compound  case  functional  remark  Al 2p3/2 BE shift from the vapor-phase Me2AlCl value for Al with bonds to 2 C and Cl [eV]
hydroxylated α-Al2O3(0001) surface with 15.3 bridging OH groups per nm²  Al atom (in CH3AlCl; bonded to C and Cl, and to 3 O of the surface) of the adsorbed product of the step O-H* + AlMe2Cl → O-AlMeCl* + CH4, adsorbed at an areal density of 0.73/nm²  PBEsol ΔSCF on r2SCAN+rVV10 geometries  not checked against measurements; the product may have lower forms  -2.75